Calculated properties

compound	symmetry	case	method	remark	result
zinc hafnium oxide Zn2HfO4	Cmmm	-	GGA-PBEsol	-	average electron effective mass 0.30 m₀
intermetallic Zr7Mo	P4/mmm	-	PBEsol+DMFT	-	computed energy band gap 0.0 eV
ordered MgTe0.25S0.75	P-43m	-	GGA-PBEsol	-	E_form -1.2 eV/atom
Ti2AgAl3	Cmmm	+1.5% biaxial strain in the (010) plane	GGA-PBEsol	-	mean atomic volume 16 A^3/atom
MoP2	Cmc21	-1.5% uniaxial strain along [100]	HSE06	-	mean atomic volume 14 A^3/atom
KRbMg2Ag2Te4	C222	-	GGA-PBEsol	-	transverse acoustic velocity v_T in polycrystalline form 1.422 km/s; θ_D from elastic constants 152.1 K
Mg2Al2Te4Se	P-3m1	uniaxially strained by -1% along [1-100]	rVV10	-	lowest zone-centre optic mode frequency (negative when imaginary) 27.55 cm-1
Zn2OS	Cm	-	HSE06	-	computed minimum vertical band gap 2.134 eV
B2 TiCo	-	(110) in-plane biaxial strain of +3%	GGA-PBEsol	-	mean atomic volume 13 A^3/atom
CdZn3Te4	R3m	-	GGA-PBEsol	-	mean atomic volume 29 A^3/atom
ordered Cd0.25Hg0.75S	I-42m	-	GGA-PBEsol	-	E_form -0.3 eV/atom
intermetallic Zr7Au	P4/mmm	-	PET-OMAD-S (machine-learned potential)	doubtful: it relaxed to a cell whose proportions differ from the given one's by over 8%	arithmetic mean of the Voigt and Reuss shear moduli 24.01 GPa; Hill-averaged Young's modulus 66.45 GPa; elastic stiffness constant C11 126.6 GPa; elastic stiffness constant C12 74.43 GPa; elastic stiffness constant C13 87.48 GPa; elastic stiffness constant C33 104.5 GPa
lanthanum magnesium germanide LaMg4Ge3	P4/mmm	-	HSE06	-	N(E) within ~0.2 eV of E_F 0.214 states/eV per atom
Ta2W3CN4	P-6m2	-	GGA-PBEsol	-	N(E) within ~0.2 eV of E_F 0.407 states/eV per atom; arithmetic mean of the Voigt and Reuss shear moduli 173.2 GPa; Hill-averaged Young's modulus 449.9 GPa; elastic stiffness constant C11 641.5 GPa; elastic stiffness constant C12 212.0 GPa; elastic stiffness constant C13 227.0 GPa
intermetallic AuPd2Al4	Cmmm	-	GGA-PBEsol	-	room-temperature resistivity 13 μΩ-cm
sodium thallium aluminum fluoride NaTl2AlF6	Fm-3m	-	HSE06	-	computed minimum vertical band gap 5.679 eV